First-principles data

[HSE06] Na₂CeSbSe₄ in P2/m, No. 10: calculated band gap = 1.59 eV
[HSE06] PuPdP in P6₃/mmc, No. 194: calculated band gap = 0.00 eV
[HSE06] Ba₂CeO₄ in I4/mmm, No. 139: calculated band gap = 4.37 eV
[HSE06] Li₃PaI₂Cl₆ in C2/m, No. 12: calculated band gap = 2.15 eV